Simulation summary

At the PBEsol level, the (100) surface of NaLiAl2Se4 [C2221] (9.1 Å film) shows an ionisation energy of 4.85 eV.
According to PBEsol, the (11-20) Al4GaPSb4 surface [R3m] (6.4 Å film) has an ionisation energy of 4.99 eV.
According to r2SCAN+rVV10, the (11-20) CdPbSeTe surface [R3m] (8.5 Å film) has an ionisation energy of 4.99 eV.
According to r²SCAN, a free-standing 2D crystal of Se5Sn3Te (remark: doubtful) has an ionisation energy of 6.02 eV.
According to r²SCAN, the (010) Cd3SSe2 surface [Cmc2_1] (7.4 Å film) has an ionisation energy of 6.04 eV.
At the PBE+D3 level, the (11-20) surface of Ga5P4As [R3m] (5.8 Å film) shows an ionisation energy of 5.23 eV.
According to PW91, the (11-20) surface of Si5C [P3m1] (3.6 Å film) has an ionisation energy of 5.08 eV.
According to PBEsol, the (11-20) CSi3 surface [P3m1] (6.7 Å film) has an ionisation energy of 4.74 eV.